DFT results

formula  case  functional  remark  result
ruthenium (10-11) substrate carrying an adsorbed layer of atomic aluminum  0.93 nm² of surface per periodic cell  rev-vdW-DF2  not checked against measurements  adlayer formation energy per adsorbate at 1.1/nm², with bulk Al as the reference state -1.50 eV; adlayer formation energy per adsorbate at 4.3/nm², with bulk Al as the reference state -1.49 eV; adlayer formation energy per adsorbate at 7.6/nm², with bulk Al as the reference state -1.48 eV; adlayer formation energy per adsorbate at 9.7/nm², with bulk Al as the reference state -1.36 eV; adlayer formation energy per adsorbate at 11.9/nm², with bulk Al as the reference state -1.30 eV; adlayer formation energy per adsorbate at 15.1/nm², with bulk Al as the reference state -1.20 eV
molybdenum (110) substrate carrying an adsorbed layer of atomic boron  1.12 nm² of surface per periodic cell  rev-vdW-DF2  -  mean energy of formation per adsorbate from BH3(g) and H2(g) at 0.9 per nm² -0.97 eV; mean energy of formation per adsorbate from BH3(g) and H2(g) at 5.3 per nm² -1.44 eV; mean energy of formation per adsorbate from BH3(g) and H2(g) at 10.7 per nm² -1.45 eV; mean energy of formation per adsorbate from BH3(g) and H2(g) at 22.3 per nm² -1.42 eV; mean energy of formation per adsorbate from BH3(g) and H2(g) at 23.2 per nm² -1.41 eV
an adlayer of CH3CH(CH3)O on Si-terminated C49-TiSi2(021) (axes a < c < b)  1.36 nm² cell  r2SCAN+rVV10//rev-vdW-DF2  not checked against measurements  E_f/adsorbate (mean) at 0.7 per nm², gas references CH4, H2O and H2 0.56 eV; E_f/adsorbate (mean) at 1.5 per nm², gas references CH4, H2O and H2 0.60 eV; E_f/adsorbate (mean) at 2.2 per nm², gas references CH4, H2O and H2 0.66 eV; E_f/adsorbate (mean) at 2.9 per nm², gas references CH4, H2O and H2 0.80 eV; E_f/adsorbate (mean) at 3.7 per nm², gas references CH4, H2O and H2 0.89 eV; E_f/adsorbate (mean) at 4.4 per nm², gas references CH4, H2O and H2 1.04 eV
an adlayer of Cp on Rh(111)  1.57 nm² cell  r2SCAN+rVV10//rev-vdW-DF2  not checked against measurements; a forced packing, past saturation; the slab's lower magnetic state isn't used  mean energy of formation per adsorbate from CH4(g) and H2(g) at 3.8 per nm² 5.21 eV
nitrogen adatom layer on the silicon-terminated (112) surface of the tetragonal polymorph of WSi2  1.24 nm² of surface per periodic cell  RPBE//rev-vdW-DF2  not checked against measurements  mean energy of formation per adsorbate from N2(g) at 0.8 per nm² -0.54 eV; mean energy of formation per adsorbate from N2(g) at 2.4 per nm² -0.63 eV
Si-terminated CoSi2(111) with an adlayer of N atoms  1.12 nm² of surface per periodic cell  rev-vdW-DF2  not checked against measurements; the surface itself rearranges; lies above a mixture of thinner and denser layers in rev-vdW-DF2; may be far too high, as forms that rebuild the surface were set aside  mean energy of formation per adsorbate from N2(g) at 8.1 per nm² -0.01 eV; mean energy of formation per adsorbate from N2(g) at 9.9 per nm² -0.26 eV
layer of adsorbed NH on Si-terminated hexagonal MoSi2(10-11)  1.07 nm² of surface per periodic cell  optB88-vdW//rev-vdW-DF2  not checked against measurements; the surface itself rearranges  mean energy of formation per adsorbate from NH3(g) and H2(g) at 13.1 per nm² -0.56 eV; mean energy of formation per adsorbate from NH3(g) and H2(g) at 15.9 per nm² -0.49 eV
cobalt (0001) substrate carrying an adsorbed layer of atomic fluorine  0.85 nm² of surface per periodic cell  rev-vdW-DF2  not checked against measurements; at best metastable in rev-vdW-DF2; may be far too high, as forms that rebuild the surface were set aside  mean energy of formation per adsorbate from F2(g) at 21.2 per nm² -1.65 eV
Cl adatom layer on NiSi(111) terminated by both Ni and Si atoms  1.16 nm² of surface per periodic cell  optB88-vdW//rev-vdW-DF2  not checked against measurements  mean energy of formation per adsorbate from Cl2(g) at 0.9 per nm² -2.45 eV; mean energy of formation per adsorbate from Cl2(g) at 3.5 per nm² -2.32 eV; mean energy of formation per adsorbate from Cl2(g) at 5.2 per nm² -2.19 eV; mean energy of formation per adsorbate from Cl2(g) at 6.9 per nm² -2.05 eV; mean energy of formation per adsorbate from Cl2(g) at 8.6 per nm² -1.88 eV; mean energy of formation per adsorbate from Cl2(g) at 10.4 per nm² -1.73 eV